MoPtGa (space group Cmmm), -1% uniaxial strain along [100]
functional: DFT (PBEsol)
mean atomic volume: 15.0 A^3/atom

trigonal Ba3As2S8 (space group P-3m1, trigonal), +0.75% isotropic strain within the (0001) plane
functional: HSE06 hybrid DFT
electron band mass: 0.42 mₑ

orthorhombic MgRb2IBr3 (space group Immm, orthorhombic)
functional: HLE17
electron band mass: 0.51 mₑ

tetragonal ordered BaMg0.75Zn0.25 (space group P4/mmm, tetragonal)
functional: TM
electronic DOS in a window of about ±0.2 eV centered on the Fermi energy: 0.881 states/eV per atom

triclinic BaCaP2Te3Se3 (space group P1, triclinic)
functional: GLLB-SC
computed smallest direct gap: 2.291 eV

tetragonal ZnPt3V2 (space group P4/mmm, tetragonal), +1.6% isotropic strain within the (110) plane
functional: r2SCAN meta-GGA
electronic DOS in a window of about ±0.2 eV centered on the Fermi energy: 0.560 states/eV per atom
ΔE vs. the undeformed cell: 6.609 meV/atom
half-trace of the in-plane stress tensor (compression negative): 4.527 GPa

tetragonal Cu2NiCo3 (space group P4mm, tetragonal), +0.5% isotropic strain within the (001) plane
functional: DFT (PBEsol)
lattice strain perpendicular to the (001) planes: -0.639 %

tetragonal RhPt2Fe (space group I-4m2, tetragonal)
functional: HISS
magnetic moment: 1.39 μ_B/atom

tetragonal InMn2W (space group P4/mmm, tetragonal)
functional: rSCAN
remark: doubtful
ΔEf: 0.09 eV atom⁻¹

tetragonal Sc3Y4 (space group I4/mmm, tetragonal)
functional: BEEF-vdW
mean atomic volume: 28.8 A^3/atom

hexagonal AlRhMg2 (space group P6_3/mmc, hexagonal)
functional: DFT-LDA
electronic DOS in a window of about ±0.2 eV centered on the Fermi energy: 0.565 states/eV per atom

monoclinic C10H4F3NO2S (space group P2_1/c, monoclinic)
functional: rVV10
remark: doubtful
directionally averaged hole effective mass (harmonic mean): 4.885 mₑ

SrCaRu2O6 (space group P4/mmm)
functional: DFT (PBEsol)
remark: doubtful: two programs disagree under PBEsol
optical extinction coefficient at a wavelength of 193 nm: 1.392

tetragonal ordered Sn0.125Si0.875 (space group P-4m2, tetragonal)
functional: vdW-DF-cx
lowest Γ-point phonon frequency excluding acoustic modes (imaginary reported as negative): 67.13 1/cm

orthorhombic Au2SrB2 (space group Fddd, orthorhombic), keeping the SrIr2B2 lattice
functional: DFT-LDA
electronic DOS in a window of about ±0.2 eV centered on the Fermi energy: 0.351 states/eV per atom

triclinic Cu4W3NbTi4 (space group P-1, triclinic), P = 5 GPa
functional: r2SCAN meta-GGA
maximum distance from Nb to its first-shell neighbors: 3.152 Å
volume change: -2.594 %

tetragonal Sr2TeSe2 (space group I4/mmm, tetragonal), P = 1 GPa
functional: LAK
directionally averaged hole effective mass (harmonic mean): 0.604 mₑ

orthorhombic PtCu5TaTi (space group Pmm2, orthorhombic), -1.2% isotropic strain within the (001) plane
functional: MS-PBEl
computed band gap: 0.00 eV

Ta6V2Au (space group Immm)
functional: PET-OMAD-S (machine-learned potential)
lowest Γ-point phonon frequency excluding acoustic modes (imaginary reported as negative): 41.98 1/cm

orthorhombic Al2Ga3InN6 (space group C222, orthorhombic)
functional: r2SCAN+D3(BJ)-ATM
remark: doubtful: it includes the strain energy of another functional's geometry
ΔEf: -0.88 eV atom⁻¹

tetragonal AlTaCo2 (space group P4/mmm, tetragonal)
functional: r2SCAN meta-GGA
Debye temperature ΘD from the average sound velocity: 444.2 K

monoclinic Co16MoFe (space group C2/m, monoclinic)
functional: r2SCAN meta-GGA
magnetic moment: 1.69 μ_B/atom

rhombohedral TlCs3F4 (space group R3m, rhombohedral)
functional: HSE06 hybrid DFT
computed smallest direct gap: 5.827 eV
directionally averaged hole effective mass (harmonic mean): 1.209 mₑ

trigonal V2Li2Se3S (space group P3m1, trigonal)
functional: TASK
directionally averaged hole effective mass (harmonic mean): 1.229 mₑ